1. Re₅WZr₃ (311) surface (Cmcm): r2SCAN meta-GGA surface energy σ 3.03 J/m^2
2. O₂₄PdTi₁₁ (P2): r2SCAN+U shear modulus 99 GPa, E-modulus 259 GPa
3. tetragonal BiClO: r2SCAN meta-GGA enthalpy of formation -1.42 eV per atom [lab value: formation enthalpy -87.7 kcal/mol (298 K)]
4. B₁₆Hg₂PbTi₁₀ (P3m1): r2SCAN meta-GGA shear modulus 136 GPa, E-modulus 331 GPa
5. AlPt₂Zn (I4/mmm): r2SCAN+rVV10 net magnetic moment μ 0.00 μB per atom
6. O₁₂Si₃V₂Y₂ (I4₁/acd): r2SCAN+U net magnetic moment μ 0.00 μB per atom
7. B₂O₄Zn (101) surface (I-4): r2SCAN meta-GGA (remark: may be polar) surface energy σ 1.33 J/m^2
8. CrGe₆In₁₄S₂₈ (100) surface (P-1): r2SCAN meta-GGA surface energy σ 0.30 J/m^2
9. TlPO2F2 (Cmcm), (111) surface: r2SCAN+rVV10 (remark: perhaps lowered by a distortion) surface energy σ 0.28 J/m^2
10. GeInO₁₀TiTl₃ (Pm): HSE06 hybrid DFT calculated direct gap Eg^dir 1.99 eV, calculated band gap with SOC 1.85 eV, density ρ 8.56 g/cc, formation energy ΔEcp relative to the most competing phases 24 meV atom⁻¹
11. AgInTeSe (I212121): the study of doping limits (r2SCAN+rVV10, against HSE06's band edges) n-type Fermi-level pinning position below the conduction band edge 0.04 eV, p-type dopability limit above the valence band edge 0.08 eV
12. KPaS₄Sc₂ (0001) surface (R-3m): r2SCAN meta-GGA workfunction 2.10 eV
13. LaMoO₅ (P2₁/c): r2SCAN meta-GGA enthalpy of formation -2.63 eV per atom
14. FeIr2Be (Fm-3m), (311) surface: r2SCAN meta-GGA surface energy σ 2.98 J/m^2
15. CuLiO₂ (C2/m): HSE06 hybrid DFT calculated energy band gap 2.32 eV
16. Zr28Ti8In9Pb3C20Bi8As (P3m1): r2SCAN meta-GGA density ρ 7.66 g/cc, formation energy ΔEcp relative to the most competing phases 82 meV atom⁻¹, crystal binding energy relative to isolated atoms 5.93 eV per atom, N(EF) 0.31 per eV per atom
17. O₉P₂SiV (P4/ncc): r2SCAN+U enthalpy of formation -2.61 eV per atom
18. GaAlGeO5 (Pnma): HSE06 hybrid DFT net magnetic moment μ 0.00 μB per atom
19. Al₂B₂HN₂O₁₀PSi₂ (P1), gap: HSE06, wavelength: 589, thickness: 500: r2SCAN with independent particles and HSE06's gap variation of the optical absorption onset with polarisation 1.83 eV, α at λ = 589 nm 0.00 per μm, theoretical maximum solar cell efficiency for a film 500 nm thick 0.0 %, ion-clamped dielectric constant within the independent-particle approximation (IPA) 2.55, Abbe no. 60.1
20. LuNi (Pnma): r2SCAN meta-GGA vF (rms) 4.42 10⁵ m/s, plasma frequency along the a axis 4.33 eV, plasma energy along the b direction 4.46 eV, ωp,c 3.05 eV
21. H₂Hf₂N₂O (0001) surface (R-3m): r2SCAN+D4 workfunction 1.78 eV
22. Ba₂CuGaS₄ (100) surface (I-4): r2SCAN meta-GGA VBM depth below vacuum 4.60 eV
23. MnRh₂SbZn (P4/nmm): DFT (PBEsol) K0 130 GPa
24. Th3MnSi5 (P-62c): r2SCAN meta-GGA density ρ 7.97 g/cc, formation energy ΔEcp relative to the most competing phases 46 meV atom⁻¹, crystal binding energy relative to isolated atoms 5.56 eV per atom, N(EF) 0.64 per eV per atom